{"formula": "Ca on Ga's site with added H near the interface of Al2O3 on GaN(0001)", "case": "3.3 Å from the Al2O3/Ga-face GaN(0001) interface (interface 1), on the GaN side", "xc": "HSE06 hybrid DFT", "remark": "one site in one model; its depth differs with its charge; not checked against measurements", "passivation reaction energy relative to H2 molecules, with the Fermi level at GaN midgap (negative if exothermic) [eV]": -0.86}
{"formula": "near-interface N vacancy complexed with 2 H atoms for Si3N4 on the polar faces of GaN", "case": "6.0 Å from the Si3N4/N-face GaN(000-1) interface (interface 2), on the GaN side", "xc": "HISS", "remark": "one site in one model; its depth differs with its charge; not checked against measurements", "passivation reaction energy relative to H2 molecules, with the Fermi level at GaN midgap (negative if exothermic) [eV]": -0.01}
{"formula": "V_O + 2 H near the a-HfO2/a-SiO2 interface", "case": "a-HfO2 side of interface 1, d = 5.5 Å", "xc": "r2SCAN meta-GGA", "remark": "one site in one model; a lower structure may be missing; not checked against measurements", "DFT reaction energy of passivation against H2 molecules, EF at mid-gap in amorphous HfO2 (negative values exothermic) [eV]": -1.04}
{"formula": "(V_O + 2H) defect near the interface of orthorhombic Hf0.5Zr0.5O2(100) on an amorphous SiO2 layer", "case": "a-SiO2 side of interface 1, d = 0.6 Å", "xc": "HSE06 hybrid DFT", "remark": "one site in one model; includes a wider rearrangement of the stack; the passivant doesn't stay bonded at the defect; not checked against measurements", "passivation reaction energy (negative if exothermic) exchanging atoms with H2 molecules, Fermi level at mid-gap of orthorhombic Hf0.5Zr0.5O2 [eV]": -0.45}
{"formula": "an O vacancy with added H near the interface of amorphous Al2O3 on amorphous SiO2", "case": "1.7 Å into the amorphous SiO2 from interface 1", "xc": "r2SCAN meta-GGA", "remark": "one site in one model; not checked against measurements", "DFT reaction energy of passivation against H2 molecules, EF at mid-gap in amorphous Al2O3 (negative values exothermic) [eV]": -1.16}
{"formula": "a Si dangling bond (backed by three Si) with added H near the interface of HfO2/SiO2 on Si(001)", "case": "0.7 Å into the Si from interface 4, the lower (001) face of Si against SiO2", "xc": "HSE06 hybrid DFT", "remark": "one site in one model; a lower structure may be missing; this method missed its lab check", "passivation reaction energy ΔEr (products minus reactants, H2 molecules as the atom reservoir, EF at mid-gap of Si) [eV]": -1.03}
{"formula": "O vacancy with added 2 H near the interface of SiO2 on Si(001) (model 2)", "case": "a-SiO2 side of interface 1, d = 5.2 Å", "xc": "HISS", "remark": "one site in one model; not checked against measurements", "passivation reaction energy ΔEr (products minus reactants, H2 molecules as the atom reservoir, EF at mid-gap of Si) [eV]": -1.64}